DFT results

gas-phase reaction BiCl3 → BiCl2 + Cl
functional: PBE0-D3(BJ)
interatomic distance from bismuth to the chlorine atom of the leaving ligand in the reactant: 2.423 Å
total Wiberg-Mayer bond order to the leaving ligand: 0.85
relaxed force constant (1/compliance constant) of the scissile bond: 201 N/m
net charge on the dissociating ligand in the undissociated reactant from Bader analysis: -0.52 e
non-ZPE-corrected dissociation energy to fragments in their unrelaxed geometries: 326 kJ/mol